Calculated properties

compound, symmetry, theory, average Te-site bond length (3 nearest neighbors) [angstrom]
TaSn2Pt2Te10, #12, r2SCAN+D3(BJ), 2.841
TiMoReTe6, Cm, r2SCAN+rVV10, 2.728
NbW2Te6, #8, r2SCAN+rVV10, 2.746